Computed values

monoclinic C30H18 [P21/c, #14], at 6 GPa / PBE0-1/3 / theoretical direct band gap 4.032 eV
Mg2Zn3SSe4 [R3m] / HSE06 hybrid DFT / theoretical direct band gap 2.709 eV